Calculated properties

- Ga7AlTe3Se5 (space group P3m1): HSE06+D3 computed band gap 1.45 eV
- Pb7SnS8 (space group Fm-3m): r²SCAN Poisson's ratio (Hill average) 0.264, longitudinal speed of sound in a polycrystal 3.755 km/s, transverse speed of sound in a polycrystal 2.127 km/s, elastic Debye temperature 236.5 K